Simulation summary

Task: estimate the r2SCAN+U result for MnFe3O5 (No. 63) (600 K).
Answer: frequency ω at which the normalized cumulative κ_L of 100 nm grains reaches 50% 100 cm-1 and frequency ω at which the normalized cumulative κ_L of 100 nm grains reaches 90% 304 cm-1

Task: estimate the r²SCAN result for scheelite-type YVO4 (600 K).
Answer: frequency ω at which the normalized cumulative κ_L of 100 nm grains reaches 50% 101 cm-1 and frequency ω at which the normalized cumulative κ_L of 100 nm grains reaches 90% 325 cm-1

Q: What does r²SCAN give for Gd6IrO12 (No. 148) (300 K)?
A: The frequency ω at which the normalized cumulative κ_L of 100 nm grains reaches 50% is 61 cm-1 and the frequency ω at which the normalized cumulative κ_L of 100 nm grains reaches 90% is 171 cm-1.

Q: What does r²SCAN give for Mg3CdO4 (No. 31) (600 K)?
A: The frequency ω at which the normalized cumulative κ_L of 100 nm grains reaches 50% is 144 cm-1 and the frequency ω at which the normalized cumulative κ_L of 100 nm grains reaches 90% is 316 cm-1.